Simulation summary

compound & symmetry & method & result \\
\hline
YZn₃Ga₂ intermetallic & Immm & r2SCAN meta-GGA & imaginary dielectric function ε2 (interband only) at 0.5 eV 33; imaginary dielectric function ε2 (interband only) at 0.75 eV 36; imaginary dielectric function ε2 (interband only) at 1 eV 42; imaginary dielectric function ε2 (interband only) at 1.25 eV 37; imaginary dielectric function ε2 (interband only) at 1.5 eV 41; imaginary dielectric function ε2 (interband only) at 2 eV 38 \\
CaRuGe3 & I4mm & r2SCAN meta-GGA & E_form -0.40 eV per atom \\
Cu₄PdS₄ (copper palladium sulfide) & I-42m & r2SCAN meta-GGA & reflection dip wavelength λ_dip 480 nm; R at the reflectance dip 23 % \\
BaNi2As4 & I4/mmm & r2SCAN meta-GGA & n(As 4p) per atom summed over filled states 3.7; mean energy of the filled arsenic 4p states measured from the Fermi level -3.99 eV \\
GdPtSn intermetallic & P-62m & r2SCAN meta-GGA & bulk modulus B0 116 GPa \\
PtCu₃ intermetallic & I4/mmm & r2SCAN meta-GGA & n(Pt 5d) per atom summed over filled states 9.3; mean energy of the filled platinum 5d states measured from the Fermi level -3.20 eV; n(Cu 3d) per atom summed over filled states 9.8; mean energy of the filled copper 3d states measured from the Fermi level -2.62 eV \\
MnFeRu4Ga2 & P4/mmm & r2SCAN meta-GGA & bulk modulus B0 231 GPa \\
BiNiO₃ (bismuth nickel oxide) & R3 & r2SCAN+U & ⟨q_Bader⟩(Bi) 2.24 e; ⟨q_Bader⟩(Ni) 1.32 e; ⟨q_Bader⟩(O) -1.19 e \\